DFT results

formula; symmetry; case; theory; result
BeZnGeSiAs4; I-4; -; SevenNet-0 (machine-learned potential); E_form -0.19 eV atom⁻¹
Mg3ZnSe3Te; Cm; -; MACE-MPA-0 (machine-learned potential); "modulus of rigidity (Hill average) 17.27 GPa; polycrystalline Young's modulus (Hill) 45.86 GPa; highest zone-center phonon frequency of the computed cell 279.7 1/cm; enthalpy of mixing ΔH_mix from the Cm end members Zn4Se3Te and Mg4Se3Te 8.784 meV per atom; Poisson's ratio (Voigt–Reuss–Hill average) 0.328; vL (polycrystal) 4.255 km s⁻¹"
Cd2ZnF6; P-3m1; -; PBEsol; static dielectric constant ε0 28.2
SrCaY2Au4Zn4; C2/m; -; HSE06; theoretical Eg 0.00 eV
Zr2CO; P4mm; on the lattice of Zr2CN; r2SCAN; electronic DOS in a window of about ±0.4 eV centered on the Fermi energy 0.305 states/eV per atom
TiV2C2N; C2; -; HSE03; volume 9.0 Å^3/atom
SnGe3Se3Te; Pm; -; r2SCAN+rVV10; "cell parameter a 4.725 angstrom; lattice constant b 3.948 angstrom; cell length c 11.13 angstrom; crystallographic density Dx 5.608 g/cm³; mean nearest-neighbour (NN) spacing 2.618 angstrom; β (conventional cell) 90.45 deg"
Cs2HgGeSe4; I-42m; -; WC; E_form -0.71 eV atom⁻¹